First-principles data

amorphous InGaZnO4, O atom (neighbours Ga at 1.89 Å (which has 4 O), Ga at 1.91 Å (5 O), Zn at 2.02 Å (4 O); 2.48 Å from the defect) at interstitial H (charge -1; as H on metal; nearest metals Zn at 1.6 Å, Ga at 1.7 Å, Zn at 3.0 Å, Zn at 3.2 Å and Ga at 3.3 Å) / HSE06 ΔSCF on r2SCAN geometries (remark: not checked against measurements; a learned potential made the glass; usually not the lowest form at this charge; without the cell's charged background, about 0.2 eV higher per unit of positive charge) / core-level O 1s binding-energy shift (relative to its element's mean in the defect-free film) -0.09 eV
clean monoclinic ZrO$_{2}$($\bar{1}$11) surface, O atom (bonded to Mo) of intact adsorbed MoO2Cl2, areal coverage of 0.75 per square nanometer / r2SCAN ΔSCF on r2SCAN+rVV10 geometries (remark: not checked against measurements; at best metastable, as a reacted form is lower) / core-level O 1s binding-energy shift (relative to O bonded to Mo in gaseous MoO2Cl2) -2.48 eV / initial-state part of the O 1s shift (relative to O bonded to Mo in gaseous MoO2Cl2) -0.86 eV / final-state (screening) part of the O 1s shift (relative to O bonded to Mo in gaseous MoO2Cl2) -1.62 eV
α-quartz SiO$_{2}$, Be$_{\mathrm{Si}}$, charge -2, atom: O with 1 Si at 1.55 Å and 1 Be at 1.64 Å, 1.6 Å from the defect / PBEsol ΔSCF on r2SCAN geometries (remark: such values missed their lab check) / core-level O 1s binding-energy shift (relative to the perfect crystal) -4.23 eV
interface model of monoclinic HfO$_{2}$(001) on a-SiO$_{2}$, O atom (bonded to 4 Hf at 2.13 to 2.26 Å; 3.3 Å from the defect's centre; 5.1 Å into the monoclinic HfO2 from the interface) at interstitial H (charge +1; 4.8 Å into the monoclinic HfO2 from the interface) in a stack / r2SCAN ΔSCF on HSE06 geometries (remark: atoms' shifts narrowly missed their lab check; one small model of the interface) / core-level O 1s binding-energy shift (relative to the mean line inside the monoclinic HfO2 without the defect) 0.44 eV
Si(001)–SiO$_{2}$ interface model 4, O atom (bonded to 3 Si at 1.74 to 1.83 Å; 1.8 Å from the defect's centre; 6.1 Å into the amorphous SiO2 from the interface) at a Si dangling bond (backed by three O) (charge +1; 4.3 Å into the amorphous SiO2 from the interface) in a stack / r2SCAN ΔSCF on HSE06 geometries (remark: atoms' shifts narrowly missed their lab check; one small model of the interface; a final state kept from drawing electrons into an empty level) / core-level O 1s binding-energy shift (relative to the mean line inside the amorphous SiO2 without the defect) 2.80 eV